{"compound": "chalcopyrite CuGaSe2", "space_group": "I-42d", "system": "at 2 GPa", "method": "PET-OMAD-S (machine-learned potential)", "remark": "without LO-TO splitting", "highest phonon wavenumber at q = 0 (without LO–TO splitting) [cm^-1]": 251, "observed": "CuGaSe2 (chalcopyrite, I-42d) at ambient pressure: highest zone-centre phonon 273 cm⁻¹ (single crystal, E mode, Raman)"}
{"compound": "orthorhombic HfIrNiPt", "space_group": "Pmmm", "method": "MACE-MPA-0 (machine-learned potential)", "remark": "without LO-TO splitting", "highest phonon wavenumber at q = 0 (without LO–TO splitting) [cm^-1]": 196}
{"compound": "monoclinic ordered MgS0.25Se0.75", "space_group": "Cm", "method": "MACE-MPA-0 (machine-learned potential)", "remark": "without LO-TO splitting", "highest phonon wavenumber at q = 0 (without LO–TO splitting) [cm^-1]": 295}
{"compound": "tetragonal CoGa3Ni2", "space_group": "P4/mmm", "system": "at 2 GPa", "method": "HSE06 hybrid DFT", "remark": "without LO-TO splitting", "highest phonon wavenumber at q = 0 (without LO–TO splitting) [cm^-1]": 242}
{"compound": "orthorhombic ordered AlP0.5Sb0.5", "space_group": "Pmc2_1", "system": "at 4 GPa", "method": "DFT (PBEsol)", "remark": "without LO-TO splitting", "highest phonon wavenumber at q = 0 (without LO–TO splitting) [cm^-1]": 454}
{"compound": "ZrCo2P2", "space_group": "P-3m1", "system": "+3% uniaxial strain along [11-20]", "method": "MACE-MPA-0 (machine-learned potential)", "remark": "without LO-TO splitting", "highest phonon wavenumber at q = 0 (without LO–TO splitting) [cm^-1]": 372}
{"compound": "Mg2Zn3O5", "space_group": "I-4m2", "method": "rigid-ion Morse (force field)", "remark": "without LO-TO splitting", "highest phonon wavenumber at q = 0 (without LO–TO splitting) [cm^-1]": 682}
{"compound": "pyrite-type O2Ru", "method": "DFT (PBEsol)", "remark": "without LO-TO splitting", "highest phonon wavenumber at q = 0 (without LO–TO splitting) [cm^-1]": 626, "observed": "O2Ru (rutile, P42/mnm): highest zone-centre phonon 716 cm⁻¹ (single crystal, B2g, highest of Raman-active modes only, Raman scattering)"}
{"compound": "orthorhombic CSi7", "space_group": "Amm2", "system": "+3.38% shear strain between [100] and [001]", "method": "GFN1-xTB (tight binding)", "remark": "doubtful: this method may have relaxed the cell to another structure than the given one; without LO-TO splitting", "highest phonon wavenumber at q = 0 (without LO–TO splitting) [cm^-1]": 511}
{"compound": "cubic Nb3Rh", "space_group": "Pm-3n", "method": "PET-OMAD-S (machine-learned potential)", "remark": "without LO-TO splitting", "highest phonon wavenumber at q = 0 (without LO–TO splitting) [cm^-1]": 260}
{"compound": "orthorhombic Bi2O2S", "space_group": "Pnnm", "system": "+1% uniaxial strain along [001], other dimensions held", "method": "DFT (PBEsol)", "remark": "doubtful: this method may have relaxed the cell to another structure than the given one; without LO-TO splitting", "highest phonon wavenumber at q = 0 (without LO–TO splitting) [cm^-1]": 513}
{"compound": "ε-Cu3Sn", "space_group": "Pmmn", "system": "+4.5% shear strain between [010] and [100]", "method": "DFT (PBEsol)", "remark": "without LO-TO splitting", "highest phonon wavenumber at q = 0 (without LO–TO splitting) [cm^-1]": 228}